Calculated properties

Compound, Case, Theory, Remark, Result
missing sulfur atom with 2 added fluorine atoms near the monolayer-MoS₂/amorphous-HfO₂ interface, 1.5 Å into the monolayer MoS2 from interface 1, r2SCAN+rVV10, one site in one model; one charge is only metastable; the defect moves or rebonds away from this site; includes a wider rearrangement of the stack; involves a charge at which the stack's own anions bond to each other; the same calculation in HSE06 missed its lab check, (+2/0) charge transition level above the VBM of monolayer MoS₂ -0.16 eV
an S vacancy near the interface of h-BN on monolayer MoS2, 1.5 Å into the monolayer MoS2 from interface 1, HSE06+D3(BJ), one site in one model; the defect moves or rebonds away from this site; includes a wider rearrangement of the stack; this method missed its lab check, (+1/0) charge transition level above the VBM of monolayer MoS₂ 0.07 eV
an O vacancy with added H near the interface of amorphous SiO2 on monolayer MoS2, 1.8 Å into the amorphous SiO2 from interface 1, TASK, one site in one model; one charge is only metastable; the passivant doesn't stay bonded at the defect; includes a wider rearrangement of the stack; the same calculation in HSE06 missed its lab check, (+2/+1) charge transition level above the VBM of monolayer MoS₂ -3.83 eV
"near-interface V_S, amorphous Al₂O₃ on 1L MoS₂", "1.5 Å into the monolayer MoS2 from interface 1, at a site bonded to 3 Mo", HISS, one site in one model; the same calculation in HSE06 missed its lab check, (+1/0) charge transition level above the VBM of monolayer MoS₂ 0.07 eV